First-principles data

Al3InAs3Sb (space group Amm2), neutral indium-on-antimony antisite, 32-atom cell, from the pure elements by DFT-PBEsol => formation energy 2.18 eV
HfZrTi2As2 (space group I4mm) by r²SCAN+SOC => average DOS within approximately ±0.2 eV of the Fermi level 0.457 states/eV per atom
Ga3Pt4CaSr2 (space group C222), nickel incorporated on the platinum sublattice (site 3 of 3), 1 in 12 by PET-OMat-S (machine-learned potential) => energy of substitution 1.62 eV
MoZrSi (space group Pnma), (1 0 0) facet, 10.4 Å film by DFT-HSE06 => E_vac − EF 2.92 eV
pyrite-type PdN2, aluminum incorporated on the palladium sublattice, 1 in 16 by MACE-MPA-0 (machine-learned potential) => energy of substitution -1.78 eV
Zn6GeO8 (space group Fm-3m) by DFT-PBEsol (remark: doubtful) => average ε∞ 4.717, isotropically averaged refractive index n(λ → ∞) 2.172
Cs2NaTlF6 (space group Fm-3m), Au substituting for Tl, 1 in 4 by DFT-PBEsol => energy of substitution 3.83 eV
PtZn8 (space group I4/mmm) by PET-OMat-S (machine-learned potential) => formation enthalpy -0.14 eV per atom
CaZn2GaAl (space group I-4m2) by DFT-HSE06 => average DOS within approximately ±0.4 eV of the Fermi level 0.300 states/eV per atom
ZrPt2Si2 (space group P4/nmm) by DFT-r2SCAN => average DOS within approximately ±0.2 eV of the Fermi level 0.382 states/eV per atom
In3Cu4ScO8 (space group P2/m), neutral indium-site vacancy (site 2 of 3), 32-atom cell by revPBE0 (remark: doubtful) => theoretical maximum bandgap in the neighbourhood of the Fermi energy 0.755 eV, theoretical E_LUMO − E_HOMO 0.000 eV
Ni2PdIrSi2 (space group P4mm), bismuth incorporated on the silicon sublattice (next to 1 Ir, 4 Ni and 4 Pd), 1 in 8 by PET-OMAD-S (machine-learned potential) => energy of substitution 3.23 eV
WTa3C2N2 (space group Pmm2) by DFT-PBEsol => average DOS within approximately ±0.4 eV of the Fermi level 0.387 states/eV per atom
Mo3Nb (space group Fm-3m), (1 1 0) facet, 8.9 Å film by DFT-r2SCAN (remark: doubtful) => average DOS within approximately ±0.2 eV of the Fermi level 0.714 states/eV per atom
InIr2Hf (space group I4/mmm), neutral indium-on-hafnium antisite, 32-atom cell, from the pure elements by DFT-r2SCAN => formation energy 2.46 eV
BiPt2Se3 (space group R-3m) by rVV10 => average DOS within approximately ±0.4 eV of the Fermi level 0.476 states/eV per atom